Calculated properties

| compound | symmetry | theory | remark | result |
|---|---|---|---|---|
| Cu2SiH2S4 | Fmm2 | HSEsol | - | formation energy -0.47 eV per atom |
| Pt5In4Al2 | P3m1 | r²SCAN | - | formation energy -0.65 eV per atom |
| CaY2O4 | Fd-3m | HSE | - | formation energy -3.47 eV per atom |
| Sr2CoMnO5 | Pmc2_1 | r²SCAN | - | volume 13.1 Å³ per atom |
| NaPdZr2F11 | C2/m | r²SCAN | - | largest atomic moment 1.47 μB; magnetisation 0.10 T; lead of parallel spins over the best other order 0.0 meV per magnetic atom |
| Cs2LiAsO4 | I-4 | TASK | - | calculated excess of the least direct gap over the band gap in TASK 0.00 eV |
| ordered CuNI0.5Cl0.5 | Pmn2_1 | r²SCAN | the crystal is unstable | energy given off on taking up O2 3.38 eV per molecule |
| La6Co13Sb | I4/mcm | r²SCAN | - | volume 18.9 Å³ per atom |